DFT results

AM05 gives MoWAl10 (P312) (1 + 1 superlattice) an average DOS within approximately ±0.4 eV of the Fermi level of 0.191 states/eV per atom.

PBEsol predicts that Zr$_4$RhAg (No. 65) has a ΔE$_f$ of -0.33 eV atom⁻¹.